Calculated properties

[r2SCAN+U] Bi₄V₂W₂O₁₇ (space group P1) (remark: the crystal is unstable): reaction energy for O₂ evolution = 2.43 eV per molecule
[r2SCAN+U] Na₂CoTeO₆ (space group R3) (remark: the crystal is unstable): reaction energy for O₂ evolution = -0.21 eV per molecule
[r2SCAN+U] Sr₉Fe₅WO₂₁ (space group Cm) (remark: the crystal is unstable): reaction energy for O₂ evolution = 1.50 eV per molecule
[DFT-r2SCAN] La₂Ir₂O₇ (space group Fd3̄m), species: O2: reaction energy for O₂ evolution = 2.87 eV per molecule, relative mass loss Δm/m_0 for the first O₂ release step = 4.5 %
[DFT-r2SCAN] TlY₂Pa₃O₁₂ (space group P3̄m1) (remark: the crystal is unstable): reaction energy for O₂ evolution = 0.81 eV per molecule
[DFT-r2SCAN] NaAg₃O₄ (space group P2₁/c) (remark: the crystal is unstable): reaction energy for O₂ evolution = 0.26 eV per molecule
[DFT-r2SCAN] Tl₄RhRu₃O₁₄ (space group R3̄m): reaction energy for O₂ evolution = 2.01 eV per molecule, relative mass loss Δm/m_0 for the first O₂ release step = 1.2 %